Simulation summary

According to DFT-r2SCAN, the C–F complex (C(Si)–F(i)) in Si (charge +1, C1 but nearly Cs symmetry, local vibrational mode: the highest of 4, mainly a stretch of Si-C) has a harmonic vibrational frequency shift on substituting ¹³C for the defect's ¹²C of -21.1 cm-1 and a Δω_harm (²⁸Si→³⁰Si, one Si at 1.73 Å from defect F) of -3.0 cm-1. According to DFT-r2SCAN, C on Si's site next to interstitial H in 4H-SiC in P63mc (4H polytype, charge 0, Cs symmetry, local vibrational mode: the 2nd highest of 5, a bend or wag of H across its bond to C) has a harmonic vibrational frequency shift on substituting ¹³C for the defect's ¹²C of -0.7 cm-1 and an isotopic shift Δω in the harmonic approximation (¹³C relative to ¹²C at a site 1.10 Å from the H of the defect) of -8.4 cm-1. According to DFT-r2SCAN, interstitial H (H(i)) in ferroelectric orthorhombic HfO2 (charge +1, C1 symmetry, local vibrational mode: the 2nd highest of 3, a bend or wag of H across its bond to O) has a harmonic isotopic shift on replacing ¹⁶O with ¹⁸O at a site 0.97 Å from the defect's H of -2.6 cm-1. According to DFT-r2SCAN, B on Si's site next to interstitial F in α-quartz SiO2 in P3221 (charge -1, C1 symmetry, local vibrational mode: the 3rd highest of 4, in a phonon gap) (remark: its lab check passed, but had no case like this) has a ¹¹B→¹⁰B isotope shift of the harmonic frequency for the defect's B atom of 7.7 cm-1. At the DFT-r2SCAN level, the Si–N complex (Si(Ga)–N(i)) in GaN (charge 0, Cs symmetry, local vibrational mode: the highest of 11) shows a change in harmonic vibrational frequency on ¹⁵N labelling of the ¹⁴N atom of the defect of -25.3 cm-1, an isotopic shift Δν in the harmonic approximation (³⁰Si relative to ²⁸Si at the Si atom of the defect) of -3.4 cm-1 and a change in harmonic vibrational wavenumber when one ¹⁴N lying 1.45 Å from the defect's nitrogen is replaced by ¹⁵N of -9.2 cm-1.